amorphous In-Ga-Zn oxide (In:Ga:Zn = 2:1:3), O atom (bonded to 1 In, 1 Ga and 1 Zn; 3.34 Å from the defect) at an O vacancy (charge 0; the missing O was bonded to 2 In and 2 Zn; nearest metals In at 1.6 Å, Zn at 1.8 Å, In at 2.3 Å, Zn at 2.5 Å and Zn at 3.4 Å) / r²SCAN (remark: not checked against measurements; a learned potential made the glass; with the core hole its sign may differ) / O 1s binding energy shift in the initial-state approximation, relative to the O mean in the pristine film: 0.00 eV / change in the atom's initial-state O 1s binding energy on introducing the defect: 0.09 eV